{"compound": "CaZnO2", "space_group": "P3121", "method": "r2SCAN", "distance to the next valence band [eV]": 0.00}
{"compound": "CaBi2O4", "space_group": "Imma", "method": "r2SCAN", "distance to the next valence band [eV]": 0.44}
{"compound": "Ca7SBr12", "space_group": "R-3", "method": "r²SCAN+rVV10", "distance to the next valence band [eV]": 0.00}
{"compound": "spinel CdAl2S4", "space_group": "Fd-3m", "method": "r2SCAN", "distance to the next valence band [eV]": 0.00}
{"compound": "Cs2LiHSe", "space_group": "Amm2", "method": "r²SCAN+rVV10", "distance to the next valence band [eV]": 0.00}
{"compound": "Cs2CaCl4", "space_group": "I4/mmm", "method": "r²SCAN+rVV10", "distance to the next valence band [eV]": 0.00}
{"compound": "C13H16N2O2", "space_group": "Cc", "method": "r²SCAN+rVV10", "distance to the next valence band [eV]": 0.00}
{"compound": "BaSiSe3", "space_group": "C2/m", "method": "r²SCAN+rVV10", "distance to the next valence band [eV]": 0.05}
{"compound": "InGaAl2Cl8", "space_group": "P-3m1", "method": "r²SCAN+rVV10", "distance to the next valence band [eV]": 0.62}
{"compound": "Mg3CdO4", "space_group": "Cmmm", "method": "r2SCAN", "distance to the next valence band [eV]": 0.08}
{"compound": "MoSI", "space_group": "F-43m", "method": "r2SCAN", "distance to the next valence band [eV]": 0.00}
{"compound": "CsSb2", "space_group": "C2/m", "method": "r²SCAN+rVV10", "distance to the next valence band [eV]": 0.65}